Calculated properties

Q: What does transition-state theory on HSE06-D3(BJ)//r2SCAN+rVV10 give for the reaction GeH3* → GeH2* + H* (decomposition of an adsorbed fragment; the group's H moves to a surface Si atom that is three or more bonds from its site, and its Ge atom bonds to a surface Si atom that is bonded to its site) at the two atoms of one dimer (Si-GeH3 and Si-H) on otherwise clean Si(001)-2×1 with an in-plane strain of −1.5% (surface supercell of 2.29 nm²) (remark: r2SCAN+rVV10 missed its lab check on barriers; a bare dimer is flat rather than buckled in some state; a lower path may exist; its electronic state is in doubt; other bonds change too; the path was followed in a higher electronic state)?
A: The base-10 logarithm of the barrier-crossing rate constant in s⁻¹ at 400 °C is 5.8, the base-10 logarithm of the barrier-crossing rate constant in s⁻¹ at 600 °C is 7.3, the base-10 logarithm of the barrier-crossing rate constant in s⁻¹ at 800 °C is 8.3 and the base-10 logarithm of the barrier-crossing rate constant in s⁻¹ at 1000 °C is 8.9.

Q: What does transition-state theory on r2SCAN+rVV10 give for the reaction AsH3(g) → AsH2* + H* (dissociative adsorption) at the two atoms of one dimer (bare Ge and bare Ge) on clean germanium-terminated silicon (001) surface, 2×1 (surface supercell of 2.36 nm²) (remark: this method missed its lab check on barriers)?
A: The log10 of the rate constant in s⁻¹ from the adsorbed state at 800 °C is 9.3 and the log10 of the rate constant in s⁻¹ from the adsorbed state at 1000 °C is 9.8.

Q: What does transition-state theory on RPBE//r2SCAN+rVV10 give for the etch step (*O)2Si(OH)2 + H2O(g) + NH3(g) → (*O)Si(OH)3 + *OH + NH3(g) (H2O breaking the Si-O back bond, with NH3 as the proton's relay; once the site has reacted with 1 H2O) on OH-terminated amorphous SiO2 (4.1 OH nm⁻²) (initial d(Si-O) = 1.61, 1.63, 1.63, 1.63 Å at the reacting Si, 1.63 Å bond broken, cell area 1.45 nm²) (remark: r2SCAN+rVV10 missed its lab check on barriers; a higher saddle may lie on the way; one patch of a glass that a learned potential made; one site of one small amorphous model; the products lie above the transition state; the surface is metastable, as it has a lower form)?
A: The log10 of the rate constant in s⁻¹ for reaction from the adsorbed state at 25 °C is -8.5, the log10 of the rate constant in s⁻¹ for reaction from the adsorbed state at 250 °C is 0.4 and the log10 of the rate constant in s⁻¹ for reaction from the adsorbed state at 600 °C is 5.1.

Task: estimate the transition-state theory on rev-vdW-DF2//r2SCAN+rVV10 result for the reaction GeH3* → GeH2* + H* (decomposition of an adsorbed fragment; the group's H moves to a surface Si atom that is three or more bonds from its site, and its Ge atom bonds to a surface P atom that is two bonds from its site) at the two atoms of one dimer (Si-GeH3 and Si-H) on otherwise clean Si(001)-2×1 with one P atom in the nearest top site of the same kind that isn't bonded to the site (surface supercell of 2.36 nm²) (remark: r2SCAN+rVV10 missed its lab check on barriers; a bare dimer is flat rather than buckled in some state; a spin crossing wasn't calculated; a structure isn't fully relaxed; its electronic state is in doubt).
Answer: base-10 logarithm of the barrier-crossing rate constant in s⁻¹ at 400 °C 7.7, base-10 logarithm of the barrier-crossing rate constant in s⁻¹ at 600 °C 8.8, base-10 logarithm of the barrier-crossing rate constant in s⁻¹ at 800 °C 9.5 and base-10 logarithm of the barrier-crossing rate constant in s⁻¹ at 1000 °C 10.0

Task: estimate the transition-state theory on rev-vdW-DF2//r2SCAN+rVV10 result for the etch step *WO + *O → WO2(g) (the W is an adatom, and takes O from the terrace) on W(110) with 8.0×10¹⁴ cm⁻² O adsorbed on the terrace (cell area 1.13 nm²) (remark: not checked against measurements; the products lie above the transition state).
Answer: log10 of the first-order rate constant k (s⁻¹) for crossing the barrier at 25 °C 7.0, log10 of the first-order rate constant k (s⁻¹) for crossing the barrier at 250 °C 9.3 and log10 of the first-order rate constant k (s⁻¹) for crossing the barrier at 600 °C 10.5

Task: estimate the transition-state theory on HSE06-D3(BJ)//r2SCAN+rVV10 result for the reaction H* + H* → H2(g) (recombinative desorption) at neighbouring atoms of two dimers in one row (Si-H and Si-H) on Si(001)-(2×1)-H surface in which the nearest equivalent top-layer site not bonded to the reaction site holds one C atom (surface supercell of 2.36 nm²) (remark: r2SCAN+rVV10 missed its lab check on barriers).
Answer: base-10 logarithm of the barrier-crossing rate constant in s⁻¹ at 400 °C -3.2, base-10 logarithm of the barrier-crossing rate constant in s⁻¹ at 600 °C 0.8, base-10 logarithm of the barrier-crossing rate constant in s⁻¹ at 800 °C 3.2 and base-10 logarithm of the barrier-crossing rate constant in s⁻¹ at 1000 °C 4.9

Task: estimate the transition-state theory on r2SCAN+rVV10 result for the reaction N-H* + SiI4 → N-SiI3* + HI (first ligand exchange) on NH2/NH-terminated β-Si3N4(0001) (6.0 NH2 nm⁻², 6.0 NH nm⁻²) (surface supercell of 1.50 nm²) (remark: this method missed its lab check on barriers; a lower path may exist).
Answer: log10 of the rate constant in s⁻¹ from the adsorbed state at 300 °C 2.6 and log10 of the rate constant in s⁻¹ from the adsorbed state at 400 °C 3.9

Q: What does transition-state theory on rev-vdW-DF2//r2SCAN+rVV10 give for the reaction NH2* + H* → NH* + H2(g) (elimination from an adsorbed fragment; the group's H leaves with the other site's H) at two neighbouring top atoms (In-NH2 and In-H) on InN(0001) with co-adsorbed H on surrounding sites (θ_H = 0.75 ML, cell area 1.30 nm²) (remark: not checked against measurements; the surface rearranged as it relaxed)?
A: The base-10 logarithm of the barrier-crossing rate constant in s⁻¹ at 400 °C is 1.3, the base-10 logarithm of the barrier-crossing rate constant in s⁻¹ at 550 °C is 3.5 and the base-10 logarithm of the barrier-crossing rate constant in s⁻¹ at 700 °C is 5.0.

Q: What does transition-state theory on r2SCAN+rVV10 give for the reaction O-H* + O-GaMe2* → (O)2GaMe* + CH4 (later ligand exchange; following O-H* + GaMe3 → O-GaMe2* + CH4; the grafted Ga is bonded to two O of the surface) on amorphous InGaZnO4 surface with an OH density of 6.9 nm⁻² (surface supercell of 1.16 nm²) (remark: this method missed its lab check on barriers; one patch of a glass that a learned potential made; other bonds change too)?
A: The base-10 logarithm of the barrier-crossing rate constant in s⁻¹ at 100 °C is -5.0, the base-10 logarithm of the barrier-crossing rate constant in s⁻¹ at 200 °C is -1.2, the base-10 logarithm of the barrier-crossing rate constant in s⁻¹ at 300 °C is 1.2 and the base-10 logarithm of the barrier-crossing rate constant in s⁻¹ at 400 °C is 2.9.

Q: What does transition-state theory on rev-vdW-DF2//r2SCAN+rVV10 give for the etch step *Al + *OH + HF(g) + NH3(g) → *Al-F + H2O(g) + NH3(g) (HF turning OH into H2O, with NH3 as the proton's relay) on amorphous Al2O3 surface with an OH density of 7.2 nm⁻² (cell area 1.11 nm²) (remark: not checked against measurements; a barrierless path may exist; one patch of a glass that a learned potential made; the products lie above the transition state; the surface is metastable, as it has a lower form)?
A: The log10 of the rate constant (s⁻¹) from the adsorbed state at 25 °C is 7.2, the log10 of the rate constant (s⁻¹) from the adsorbed state at 250 °C is 9.5 and the log10 of the rate constant (s⁻¹) from the adsorbed state at 600 °C is 10.7.

Q: What does transition-state theory on rev-vdW-DF2//r2SCAN+rVV10 give for the reaction H* + H* → H2(g) (recombinative desorption) at an adatom and the nearest rest atom (N-H and Ga-H) on H-passivated GaN(0001) (2×2) surface with N adatoms (surface supercell of 1.05 nm²) (remark: r2SCAN+rVV10 missed its lab check on barriers)?
A: The base-10 logarithm of the barrier-crossing rate constant in s⁻¹ at 700 °C is -0.9, the base-10 logarithm of the barrier-crossing rate constant in s⁻¹ at 900 °C is 1.6 and the base-10 logarithm of the barrier-crossing rate constant in s⁻¹ at 1100 °C is 3.3.

Task: estimate the transition-state theory on r2SCAN+rVV10 result for the reaction N (adatom) + As (top layer) → N (top layer) + As (adatom) (an adatom's exchange into the top layer) on clean Si(001)-2×1, with its top layer of As (2.36 nm² cell) (remark: not checked against measurements).
Answer: decadic logarithm of the kinetic constant in 1/s for an intermediate crossing the barrier at 400 °C 8.1, decadic logarithm of the kinetic constant in 1/s for an intermediate crossing the barrier at 600 °C 9.2, decadic logarithm of the kinetic constant in 1/s for an intermediate crossing the barrier at 800 °C 9.8 and decadic logarithm of the kinetic constant in 1/s for an intermediate crossing the barrier at 1000 °C 10.3

Q: What does transition-state theory on HSE06-D3(BJ)//r2SCAN+rVV10 give for the reaction O-H* + AlMe3 → O-AlMe2* + CH4 (first ligand exchange) on hydroxylated monoclinic HfO2(001), with 7.6 bridging OH per nm² (simulation cell of area 1.06 nm²) (remark: r2SCAN+rVV10 missed its lab check on barriers)?
A: The log10 of the rate constant (s⁻¹) for reaction from the adsorbed state at 100 °C is 7.6, the log10 of the rate constant (s⁻¹) for reaction from the adsorbed state at 200 °C is 8.9, the log10 of the rate constant (s⁻¹) for reaction from the adsorbed state at 300 °C is 9.7 and the log10 of the rate constant (s⁻¹) for reaction from the adsorbed state at 400 °C is 10.3.

Task: estimate the transition-state theory on r2SCAN+rVV10 result for the etch step (*Ge)2(*GeH)GeH + H2O(g) + H2O(g) → (*Ge)(*GeH)GeH(OH) + *GeH + H2O(g) (H2O breaking the Ge-Ge back bond, with a second H2O as the proton's relay) on Ge(100)-(2×1), with one H on each dimer atom (1.28 nm² cell) (remark: this method missed its lab check on barriers).
Answer: log10 of the rate constant in s⁻¹ for reaction from the adsorbed state at 25 °C -19.4, log10 of the rate constant in s⁻¹ for reaction from the adsorbed state at 250 °C -6.9 and log10 of the rate constant in s⁻¹ for reaction from the adsorbed state at 600 °C -0.3

Task: estimate the transition-state theory on HSE06-D3(BJ)//r2SCAN+rVV10 result for the reaction HfCl4 → HfCl3* + Cl* (dissociative adsorption) on bare rutile TiO2(110) (surface supercell of 1.15 nm²) (remark: r2SCAN+rVV10 missed its lab check on barriers; sensitive to the slab's thickness).
Answer: log10 of the rate constant in s⁻¹ from the adsorbed state at 100 °C 9.0, log10 of the rate constant in s⁻¹ from the adsorbed state at 200 °C 10.0, log10 of the rate constant in s⁻¹ from the adsorbed state at 300 °C 10.7 and log10 of the rate constant in s⁻¹ from the adsorbed state at 400 °C 11.1

Q: What does transition-state theory on RPBE//r2SCAN+rVV10 give for the etch step *AlBr2 + *Br → AlBr3(g) (the Al is an adatom, and takes Br from the terrace) on RuAl(110) with 4.0 Br per nm² on its terrace (1.00 nm² cell) (remark: not checked against measurements; its electronic state is in doubt; r2SCAN+rVV10's magnetism here may be an artefact; the products lie above the transition state)?
A: The log10 of the first-order rate constant k (s⁻¹) for crossing the barrier at 25 °C is 9.0, the log10 of the first-order rate constant k (s⁻¹) for crossing the barrier at 250 °C is 10.4 and the log10 of the first-order rate constant k (s⁻¹) for crossing the barrier at 600 °C is 11.2.